Calculated properties

Crystal & Space group & Case & Functional & Remark & Mean distance from Cl to 3 W neighbours (for the other of the defect's two Cl) [Å] & Mean distance from Cl to 3 W neighbours (for one of the defect's two Cl) [Å] \\
\hline
2H-WSe2 & P63/mmc & Cl on Se's site next to Cl on Se's site, 2H polytype, at the measured lattice, charge 0, D3h symmetry & PBEsol & the structure may be metastable in r2SCAN & 2.501 & 2.500 \\